Computed values

Calculations on Ni5Al3 (P3m1) with HISS (remark: doubtful: the cell isn't fully relaxed) yield a calculated band gap of 0.00 eV. With hybrid DFT (HSE06), we obtain for inverse spinel Mg2TiO4 (Imma, orthorhombic) (biaxial ε∥ = +3%, (010) plane) a calculated band gap of 4.01 eV. Calculations on alpha-NbO2 (I41/a) with rev-vdW-DF2 yield a calculated band gap of 0.45 eV. Experiment gives it a band gap of 0.88 eV. With HSE06+D3(BJ), we obtain for ordered Mg0.5Zn1.5SnO3 (P4mm, tetragonal) a calculated band gap of 1.67 eV. With r²SCAN+SOC, we obtain for MnAl2 (P4/mmm) (on the lattice of MnGa2) a calculated band gap of 0.00 eV. Calculations on CsTaCl3 (P63/mmc) with DFT (LDA) (remark: doubtful: a missing or small moment may come from starting with too little spin, or none) yield a calculated band gap of 0.00 eV. With DFT (LDA), we obtain for Cr1 Mo1 N2 (P4/mmm, tetragonal) a calculated band gap of 0.00 eV. Calculations on InGa4Al2As7 (R3m) with hybrid DFT (HSE06) yield a calculated band gap of 1.06 eV. With hybrid DFT (HSE06), we obtain for Pb3 S2 Te1 (C2/c, monoclinic) a calculated band gap of 0.95 eV. With hybrid DFT (HSE06), we obtain for Cu1 I1 O2 Sr2 (R-3m, rhombohedral) a calculated band gap of 4.09 eV. With DFT-PBEsol, we obtain for MgAgAlSe3 (Cm) (Cm order with 71% unlike pairs) (remark: doubtful: it relaxed to a cell whose proportions differ from the given one's by over 8%) a calculated band gap of 0.73 eV. Calculations on Au2ZnGa3 (Pn-3m) with DFT-PBEsol yield a calculated band gap of 0.00 eV. With DFT (LDA), we obtain for Co1 Ir5 Si3 (I-4m2, tetragonal) a calculated band gap of 0.00 eV. With PBEsol+DMFT, we obtain for Hf2 N4 V1 Zr1 (Pmmm, orthorhombic) (under 9 GPa) a calculated band gap of 0.00 eV. With DFT (r2SCAN), we obtain for Al2 Ga1 P3 (Cc, monoclinic) (under uniaxial strain of +2% in the [100] direction) a calculated band gap of 1.82 eV. With AM05+SOC, we obtain for Fe1 Mo4 (I4/m, tetragonal) a calculated band gap of 0.00 eV.